MgScPtZn [#216]
functional: PET-MAD-S 1.6 (machine-learned potential)
mean atomic volume: 17 Å3/atom

Ti$_2$GaAl$_3$ [#65]
functional: PET-OMat-S (machine-learned potential)
mean atomic volume: 16 Å3/atom